Calculated properties

1. BaPt4Si4 (I4/m, No. 87), (100) facet, 4.2 Å thick: DFT (r2SCAN) work function 4.53 eV
2. Ni3Au2CuSn6 (P-3m1, No. 164), neutral Ni monovacancy (V_Ni) (next to 2 Au and 6 Sn), simulation box of 36 atoms: DFT-PBEsol density of states within about 0.4 eV of the Fermi level 0.433 states/eV per atom
3. ordered Ga0.75Al0.25As0.75Sb0.25 (R3m, No. 160), (11-20) facet, 10.2 Å thick: HSEsol calculated smallest direct gap 1.425 eV
4. Ca2RhZn3 (P63/mmc, No. 194), (10-10) facet, 4.6 Å thick: DFT (LDA) work function 1.75 eV